{"compound": "MgPt₄Sn₃Sr₂(001)", "space_group": "P-4m2", "system": "outermost layer a half-occupied layer of Sr, subsurface Pt", "method": "r²SCAN", "work function [eV]": 2.57}
{"compound": "stannite-type Cu₂S₄SnZn", "system": "Sn-site vacancy, in the growth that favours it most", "method": "r2SCAN with HSE06 band edges", "formation energy with Fermi level in mid gap [eV]": 3.24}
{"compound": "CuGaLa₂Se₅", "space_group": "Cmc2₁", "system": "N-on-Se substitution, site 4a at 0 0.29 0.03", "method": "r2SCAN+rVV10 with HSE06 band edges", "zero phonon line (electron capture at charge 0) [eV]": 0.79, "relaxation energy (electron capture at charge 0) [eV]": 0.38, "mean phonon energy (electron capture at charge 0) [meV]": 36, "lower bound on the Huang Rhys factor (electron capture at charge 0)": 10.6, "classical barrier to nonradiative capture (electron capture at charge 0) [eV]": 0.11, "emission peak if radiative (electron capture at charge 0) [eV]": 0.41}
{"compound": "Os₂Zr(0001)", "space_group": "P6₃/mmc", "system": "outermost layer a half-occupied layer of Zr, subsurface Os", "method": "r²SCAN", "work function [eV]": 3.89}